DFT results

## free-standing HfO$_{2}$ slab (parent phase: tetragonal P42/nmc, orientation: (101), cation layers: 6), indexed on a 3.6 × 3.6 × 5.2 Å cell, bare, doped with 1 Al for Hf and 1 F for O per 45 Å² cell, dopants in the outermost cation layer
PBEsol on r2SCAN+rVV10 geometries results
remark: the same calculation in r2SCAN+rVV10 missed its lab check; the doped film is only metastable; the doped film is only metastable with the dopants in the middle
segregation energy relative to the film center (negative = favorable): -0.995 eV per Al